## wurtzite ZnO [P6_3mc], Fe interstitial, 1 × 10^20 defects per cm^3, each with charge +2 and 4 unpaired electrons, no phonon scattering by free carriers
PBEsol (partly with r2SCAN force constants) + T-matrix and Boltzmann transport results
remark: the same calculation in r2SCAN missed its lab check on dopants that give free carriers; the defect's scattering is probably a little low; leaves out scattering by the defect's spin or reorientation; sensitive to a small gap between the defect's levels
in-plane (⊥ c) lattice thermal conductivity at 300 K: 26.9 W/(m·K)
lattice thermal conductivity along the c axis at 300 K: 26.8 W/(m·K)

## ZnInGaO4 [R3m], Mn atom occupying a Zn lattice site, orientationally averaged, ordered configuration, 1×10²⁰ cm⁻³ defects in the +3 charge state with 2 unpaired electrons each, without scattering by free carriers
HSE06 (partly with r2SCAN force constants) + T-matrix and Boltzmann transport results
remark: the same calculation in r2SCAN missed its lab check on dopants that give free carriers; the defect's scattering is probably a little low; leaves out scattering by the defect's spin or reorientation; the real, disordered material conducts heat much less well
lattice thermal conductivity at 300 K with defect scattering from force-constant changes only: 16.0 W/(m·K)

## zinc-blende SiC, Fe atom occupying a C lattice site, net charge +3, 3 unpaired e⁻, Fe relaxes off-site to a V-Fe_i-like complex, no scattering by free electrons or holes
r2SCAN + T-matrix and Boltzmann transport results
remark: this method missed its lab check on dopants that give free carriers; the defect's scattering is probably a little low; leaves out scattering by the defect's spin or reorientation; may not be converged in the phonon mesh
lattice heat conductivity for 1 × 10¹⁷ defects per cubic centimetre at 300 K: 502 W/(m·K)
k_L (300 K, defect conc. 1e18 cm⁻³): 478 W/(m·K)
k_L (300 K, defect conc. 1e19 cm⁻³): 359 W/(m·K)
κ_ph (T = 300 K, N_def = 1 × 10²⁰ cm⁻³): 181 W/(m·K)

## ZB GaAs, Ni atom occupying a Ga lattice site, charge q = 0, 2S = 3
PBEsol (partly with r2SCAN force constants) + T-matrix and Boltzmann transport results
remark: the same calculation in r2SCAN missed its lab check; leaves out scattering by the defect's spin or reorientation; from a small supercell, whose images affect the defect strongly; sensitive to a small gap between the defect's levels
lattice heat conductivity for 1 × 10¹⁷ defects per cubic centimetre at 300 K: 35.9 W/(m·K)
k_L (300 K, defect conc. 1e18 cm⁻³): 35.8 W/(m·K)
k_L (300 K, defect conc. 1e19 cm⁻³): 34.9 W/(m·K)
κ_ph (T = 300 K, N_def = 1 × 10²⁰ cm⁻³): 28.8 W/(m·K)
phonon thermal conductivity at 300 K and a defect density of 1 × 10²¹ cm⁻³: 15.3 W/(m·K)

## baddeleyite (ZrO2), Fe atom occupying a Zr lattice site, charge state -1, 5 unpaired electrons, free-carrier scattering neglected, defect concentration 1 × 10²⁰ cm⁻³, directionally averaged
HSE06 (partly with r2SCAN force constants) + T-matrix and Boltzmann transport results
remark: the same calculation in r2SCAN missed its lab check on dopants that give free carriers; the defect's scattering is probably a little low; leaves out scattering by the defect's spin or reorientation; the host's anharmonic force constants fit less well than usual
LTC at 300 K with a 20 nm boundary MFP: 4.70 W/(m·K)
LTC at 300 K with a 100 nm boundary MFP: 6.59 W/(m·K)
LTC at 300 K with a 1000 nm boundary MFP: 8.47 W/(m·K)

## cubic diamond (C), Mg interstitial, q = -2, n_def = 1 × 10²⁰ cm⁻³, no scattering by free carriers
r2SCAN + T-matrix and Boltzmann transport results
remark: this method missed its lab check on dopants that give free carriers
LTC at 300 K with a 20 nm boundary MFP: 52.2 W/(m·K)
LTC at 300 K with a 100 nm boundary MFP: 113 W/(m·K)
LTC at 300 K with a 1000 nm boundary MFP: 190 W/(m·K)

## wurtzite AlN [P6_3mc], W atom occupying an Al lattice site, charge state +2, 1 unpaired electron, free-carrier scattering neglected, directionally averaged
r2SCAN + T-matrix and Boltzmann transport results
remark: this method missed its lab check on dopants that give free carriers; the defect's scattering is probably a little low; leaves out scattering by the defect's spin or reorientation; the force constants are rough
lattice heat conductivity for 1 × 10¹⁷ defects per cubic centimetre at 300 K: 340 W/(m·K)
k_L (300 K, defect conc. 1e18 cm⁻³): 315 W/(m·K)
k_L (300 K, defect conc. 1e19 cm⁻³): 227 W/(m·K)
κ_ph (T = 300 K, N_def = 1 × 10²⁰ cm⁻³): 91.0 W/(m·K)

## corundum (Al2O3), C atom occupying an Al lattice site, q = -1, defect density 1×10²⁰ cm⁻³, without phonon-carrier scattering, orientational average
r2SCAN + T-matrix and Boltzmann transport results
remark: this method missed its lab check on dopants that give free carriers; the defect's scattering is probably a little low
LTC at 300 K with a 20 nm boundary MFP: 10.6 W/(m·K)
LTC at 300 K with a 100 nm boundary MFP: 16.8 W/(m·K)
LTC at 300 K with a 1000 nm boundary MFP: 24.8 W/(m·K)

## cubic ZnSe, Ge atom occupying a Zn lattice site, defect charge +2, carrier-phonon scattering not included
HSE06 (partly with r2SCAN force constants) + T-matrix and Boltzmann transport results
remark: the same calculation in r2SCAN missed its lab check on dopants that give free carriers; the defect's scattering is probably a little low; the change in the bonds probably reaches beyond the atoms calculated
lattice heat conductivity for 1 × 10¹⁷ defects per cubic centimetre at 300 K: 17.5 W/(m·K)
k_L (300 K, defect conc. 1e18 cm⁻³): 17.5 W/(m·K)
k_L (300 K, defect conc. 1e19 cm⁻³): 16.9 W/(m·K)
κ_ph (T = 300 K, N_def = 1 × 10²⁰ cm⁻³): 13.6 W/(m·K)
phonon thermal conductivity at 300 K and a defect density of 1 × 10²¹ cm⁻³: 7.57 W/(m·K)

## bixbyite In2O3, Bi atom occupying an In lattice site, In site with C2 symmetry, charge state +2, free-carrier scattering neglected, defect concentration 1 × 10²⁰ cm⁻³
HSE06 (partly with r2SCAN force constants) + T-matrix and Boltzmann transport results
remark: the same calculation in r2SCAN missed its lab check on dopants that give free carriers; the defect's scattering is probably a little low
LTC at 300 K with a 20 nm boundary MFP: 3.53 W/(m·K)
LTC at 300 K with a 100 nm boundary MFP: 5.71 W/(m·K)
LTC at 300 K with a 1000 nm boundary MFP: 9.41 W/(m·K)

## m-HfO2, Mg atom occupying a Hf lattice site, defect charge +1, spin moment 1 μ_B, n_def = 1×10²⁰ cm⁻³, scattering by free carriers excluded, direction-averaged
HSE06 (partly with r2SCAN force constants) + T-matrix and Boltzmann transport results
remark: the same calculation in r2SCAN missed its lab check on dopants that give free carriers; leaves out scattering by the defect's spin or reorientation; the host's anharmonic force constants fit less well than usual
lattice thermal conductivity at 300 K with defect scattering from the mass difference only: 12.2 W/(m·K)

## beta-Si3N4, As atom occupying a N lattice site, defect in charge state -2 on the 6h N site, As in off-site relaxation, free carriers not counted as phonon scatterers, 1×10²⁰ cm⁻³, directional average
HSE06 (partly with r2SCAN force constants) + T-matrix and Boltzmann transport results
remark: the same calculation in r2SCAN missed its lab check on dopants that give free carriers; the defect's scattering is probably a little low; may not be converged in the phonon mesh; this method makes the pure crystal's conductivity far too high
LTC at 300 K with a 20 nm boundary MFP: 14.7 W/(m·K)
LTC at 300 K with a 100 nm boundary MFP: 24.3 W/(m·K)
LTC at 300 K with a 1000 nm boundary MFP: 37.5 W/(m·K)